Computed values

We ran DFT (PBEsol) on the (0001) surface plane of Pt$_2$Al$_3$ intermetallic (space group P$\bar{3}$m1, No. 164) (10.5 Å film) and found that its work function is 4.2 eV.

We ran DFT (PBE) on the (110) surface plane of δ-TiH$_2$ (14.1 Å film) and found that its work function is 3.2 eV.

We ran DFT (PBE) on the (110) surface plane of TiRhCoAl intermetallic (space group P4mm, No. 99) (6.4 Å film) and found that its work function is 4.6 eV.

When the (101) surface plane of zirconium silicide Zr$_2$Si (space group I4/mcm, No. 140) (6.2 Å film) is calculated with DFT (PBEsol), the work function is 3.3 eV.

When the (111) surface plane of L12 Fe$_3$Ge (8.4 Å film) is calculated with r2SCAN meta-GGA, the work function is 4.6 eV.

When the (110) surface plane of chalcopyrite ZnSnAs$_2$ (6.2 Å film) is calculated with DFT (PBEsol), the work function is 4.9 eV.

We ran revPBE on the (100) surface plane of B31 NiSi (10.4 Å film) and found that its work function is 4.6 eV. In the lab, NiSi (Pnma) shows a work function of 4.84 eV (approximate value).

When the (11$\bar{2}$0) surface plane of CaMg intermetallic (space group R$\bar{3}$m, No. 166) (7.4 Å film) is calculated with DFT (PBE), the work function is 2.7 eV.

When the (11-20) surface of NiAs-type CrTe (space group P63/mmc) (4.0 Å film) is calculated with HSE06 hybrid DFT (remark: doubtful: this k-mesh is coarse for a metal), the work function is 4.5 eV.

We ran DFT (PBEsol) on the (11$\bar{2}$0) surface plane of LaCu$_2$ intermetallic (space group P6/mmm, No. 191) (4.3 Å film) and found that its work function is 3.7 eV.

When the (110) surface of RuIr (space group P4/mmm) (11.4 Å film) is calculated with r2SCAN meta-GGA, the work function is 5.3 eV.

We ran DFT-LDA on a (111) film of Ru (about 13 Å thick, with Ni for the outermost Ru) and found that its work function is 5.1 eV.

When the (110) surface plane of FeCoNi$_2$ intermetallic (space group Pmmm, No. 47) (6.0 Å film) is calculated with DFT (PBEsol), the work function is 5.2 eV.

We ran r²SCAN+rVV10 on a Br-on-Te substitution (next to 6 Bi) in a sheet of GeBi$_2$Te$_4$ (under +3% of biaxial strain in its plane, 25% Br) (remark: doubtful) and found that its work function is 3.9 eV.

When the (100) surface of TaMnSi4 (space group C2/m) (15.6 Å film) is calculated with DFT (PBE), the work function is 4.6 eV.

When the (100) surface plane of Li$_2$Sn$_5$ intermetallic (space group P4/mbm, No. 127) (5.1 Å film) is calculated with RPBE+D3, the work function is 3.7 eV.

We ran DFT (PBEsol) on the (001) surface plane of tantalum niobium carbide Ta$_2$NbC$_3$ (space group I4/mmm, No. 139) (13.5 Å film) and found that its work function is 3.7 eV.

We ran DFT-LDA on the (100) surface plane of titanium niobium germanide TiNbGe$_2$ (space group Cmmm, No. 65) (7.2 Å film) and found that its work function is 4.3 eV.

When a thin film exposing the (001) face of ScAu$_2$ intermetallic (about 13 Å thick) is calculated with PBEsol+SOC, the work function is 4.9 eV.

We ran DFT (PBEsol) on the (110) surface plane of Al$_2$MnCu intermetallic (space group P4/mmm, No. 123) (5.9 Å film) and found that its work function is 4.7 eV.

When the (001) surface of Co (space group Fm-3m) (15.6 Å film) is calculated with PW91, the work function is 4.3 eV. When Co (fcc, Fm-3m) is measured, the work function is 5 eV.

When a 2D sheet of vanadium selenide VSe$_2$ (under +1.5% of biaxial strain in its plane) is calculated with DFT (PBE) (remark: not the ground state), the work function is 5.0 eV.

When the (11-20) surface of WTiC2 (space group R-3m) (4.6 Å film) is calculated with DFT (PBE), the work function is 4.3 eV.

We ran MS2 on the (001) surface of rock-salt AlAs (space group Fm-3m) (13.1 Å film) and found that its work function is 4.8 eV.